When a Ga atom (bonded to 4 O; 3.52 Å from the defect) at interstitial H (charge -1; as H on metal; nearest metals In at 1.7 Å, Ga at 2.8 Å, Ga at 3.5 Å and Zn at 3.7 Å) in amorphous InGaZnO<sub>4</sub> with a low mass density of 4.75 g cm⁻³ is calculated with HSE06 on r2SCAN geometries (remark: such values missed their lab check; a learned potential made the glass; usually not the lowest form at this charge), the ⁷¹Ga quadrupolar coupling constant C_Q is -22.0 MHz.